Calculated properties

Within r2SCAN shifted to the HSE06 gap, CsSc2F7 in Cmmm is found to have an index of refraction along a at a wavelength of 589 nm of 1.56, a refractive index along the b axis at 589 nm of 1.54 and a RI at 589 nm (along c) of 1.53.

LaSe2I2 in P-1 was studied in r2SCAN+rVV10 shifted to the HSE06 gap, where its n (λ = 589 nm, E at 30° to c) equals 2.31, its n (λ = 589 nm, E at 6° to b) equals 2.54 and its n (λ = 589 nm, E at 22° to a) equals 3.37.

Within r2SCAN+rVV10 shifted to the HSE06 gap, BaLaAuS3 in Pnma is found to have an index of refraction along a at a wavelength of 589 nm of 2.74, a refractive index along the b axis at 589 nm of 2.78 and a RI at 589 nm (along c) of 2.68.

TlNpWO6 in C2/m was studied in r2SCAN shifted to the HSE06 gap, where its refractive index along the b axis at 589 nm equals 2.25, its n (λ = 589 nm, E at 25° to c) equals 2.27 and its n (λ = 589 nm, E at 60° to a) equals 2.30.

KNa2PuO5 in Immm was studied in r2SCAN shifted to the HSE06 gap, where its index of refraction along a at a wavelength of 589 nm equals 2.03, its refractive index along the b axis at 589 nm equals 2.03 and its RI at 589 nm (along c) equals 2.04.

In the lab, KHSiO3 (phase not stated) shows a refractive index of 1.5 (at 589 nm, middle principal value). KHSiO3 in Cmce was studied in r2SCAN shifted to the HSE06 gap, where its index of refraction along a at a wavelength of 589 nm equals 1.52, its refractive index along the b axis at 589 nm equals 1.57 and its RI at 589 nm (along c) equals 1.52.

Within r2SCAN shifted to the HSE06 gap, CaTiN2 in Pna2_1 is found to have an index of refraction along a at a wavelength of 589 nm of 2.60, a refractive index along the b axis at 589 nm of 2.53 and a RI at 589 nm (along c) of 2.57.

SrMg5P4 in P-3m1 was studied in r2SCAN shifted to the HSE06 gap, where its n_o(589 nm) equals 2.96 and its RI at 589 nm (along c) equals 3.09.

KNaLi2(SO4)2 in P212121 was studied in r2SCAN shifted to the HSE06 gap, where its index of refraction along a at a wavelength of 589 nm equals 1.53, its refractive index along the b axis at 589 nm equals 1.52 and its RI at 589 nm (along c) equals 1.52.

Within r2SCAN shifted to the HSE06 gap, K2OsO4 in C2/m is found to have a refractive index (589 nm, nearly ⊥ ab plane) of 1.86, a n (λ = 589 nm, E at 9° to a) of 1.92 and a n (λ = 589 nm, E at 7° to b) of 1.94.

Within r2SCAN+U shifted to the HSE06 gap, Fe3O2F4 in C2 is found to have a n (λ = 589 nm, E at 23° to c) of 1.79, a n (λ = 589 nm, E at 47° to a) of 1.99 and a refractive index along the b axis at 589 nm of 2.15.

Within r2SCAN shifted to the HSE06 gap, CuNbO3 in R-3c is found to have a n_o(589 nm) of 3.87 and a RI at 589 nm (along c) of 2.99.

Within r2SCAN+U shifted to the HSE06 gap, LaCrF7 in P21/c is found to have a refractive index along the b axis at 589 nm of 1.57, a n (λ = 589 nm, E at 9° to c) of 1.60 and an index of refraction at 589 nm approximately perpendicular to the bc-plane of 1.64.

Within r2SCAN+rVV10 shifted to the HSE06 gap, K2CuNbSe4 in Fddd is found to have an index of refraction along a at a wavelength of 589 nm of 2.79, a refractive index along the b axis at 589 nm of 2.58 and a RI at 589 nm (along c) of 2.46.

Within r2SCAN shifted to the HSE06 gap, Li2Mn3PuS6 in C2/m is found to have a n (λ = 589 nm, E at 39° to c) of 2.67, a n (λ = 589 nm, E at 40° to b) of 2.90 and a n (λ = 589 nm, E at 44° to a) of 2.85.

Within r2SCAN+rVV10 shifted to the HSE06 gap, C10H20F2N2O2Si2 in P2_1/c is found to have a refractive index along the b axis at 589 nm of 1.56, a n (λ = 589 nm, E at 11° to c) of 1.59 and a n (λ = 589 nm, E at 13° to a) of 1.66.

Within r2SCAN+U+rVV10 shifted to the HSE06 gap, RbCaMnCl6 in C2 is found to have a n (λ = 589 nm, E at 37° to a) of 1.55, a n (λ = 589 nm, E at 40° to c) of 1.79 and a refractive index along the b axis at 589 nm of 1.83.

Within r2SCAN shifted to the HSE06 gap, SrCa3Sn4O12 in Pm is found to have a refractive index along the b axis at 589 nm of 1.95, a n (λ = 589 nm, E at 11° to c) of 1.96 and a n (λ = 589 nm, E at 11° to a) of 1.96.

CaAg2SiS4 in I222 was studied in r2SCAN shifted to the HSE06 gap, where its index of refraction along a at a wavelength of 589 nm equals 2.62, its refractive index along the b axis at 589 nm equals 2.43 and its RI at 589 nm (along c) equals 2.59.

Li3CrV4O8 in C2/m was studied in r2SCAN+U shifted to the HSE06 gap, where its n (λ = 589 nm, E at 48° to a) equals 0.30, its n (λ = 589 nm, E at 3° to c) equals 1.66 and its n (λ = 589 nm, E at 37° to b) equals 2.33.

TlAcSeS in R3m was studied in r2SCAN+rVV10 shifted to the HSE06 gap, where its n_o(589 nm) equals 2.74 and its RI at 589 nm (along c) equals 2.73.

Sr3Ga2N4 in C2/c was studied in r2SCAN shifted to the HSE06 gap, where its n (λ = 589 nm, E at 35° to a) equals 2.45, its n (λ = 589 nm, E at 32° to c) equals 2.45 and its refractive index along the b axis at 589 nm equals 2.51.

Na2UO3 in C2/m was studied in r2SCAN+U shifted to the HSE06 gap, where its n(589 nm, E ⊥ ab) equals 1.81, its index of refraction along a at a wavelength of 589 nm equals 1.98 and its refractive index along the b axis at 589 nm equals 2.02.

Within r2SCAN shifted to the HSE06 gap, K2Mg2Ge2O7 in P-31m is found to have a n_o(589 nm) of 1.75 and a RI at 589 nm (along c) of 1.72.

Within r2SCAN+rVV10 shifted to the HSE06 gap, RbOsCl6 in R-3m is found to have a n_o(589 nm) of 2.60 and a RI at 589 nm (along c) of 2.45.

Within r2SCAN shifted to the HSE06 gap, Cu2SiO3 in Cmc21 is found to have an index of refraction along a at a wavelength of 589 nm of 1.90, a refractive index along the b axis at 589 nm of 2.09 and a RI at 589 nm (along c) of 2.07.

Within r2SCAN+U shifted to the HSE06 gap, CoAlF6 in P-1 is found to have a n (λ = 589 nm, E at 56° to b) of 1.54, a n (λ = 589 nm, E at 31° to c) of 1.57 and a n (λ = 589 nm, E at 35° to b) of 1.57.

Within r2SCAN shifted to the HSE06 gap, CdReO4Br in C2/m is found to have a refractive index along the b axis at 589 nm of 1.87, a n (λ = 589 nm, E at 29° to c) of 1.92 and a n (λ = 589 nm, E at 56° to a) of 1.93.

CrV2O6 in P-1 was studied in r2SCAN+U shifted to the HSE06 gap, where its n (λ = 589 nm, E at 54° to b) equals 2.24, its n (λ = 589 nm, E at 37° to a) equals 2.30 and its n (λ = 589 nm, E at 22° to c) equals 2.48.

Within r2SCAN+rVV10 shifted to the HSE06 gap, CdTeBr6 in C2/m is found to have a refractive index along the b axis at 589 nm of 2.64, a n (λ = 589 nm, E at 54° to c) of 2.72 and a n (λ = 589 nm, E at 35° to a) of 3.03.

Within r2SCAN+rVV10 shifted to the HSE06 gap, AgCmTe2 in P-42_1m is found to have a n_o(589 nm) of 4.04 and a RI at 589 nm (along c) of 3.94.

Rb2CdZn2O4 in C2/m was studied in r2SCAN shifted to the HSE06 gap, where its n(589 nm, E ⊥ ab) equals 1.89, its index of refraction along a at a wavelength of 589 nm equals 1.96 and its refractive index along the b axis at 589 nm equals 1.98.